## C2 Ge1 Mn4 Sc2 Si1 (space group Amm2)
r2SCAN meta-GGA results
V/N: 13.1 Å^3/atom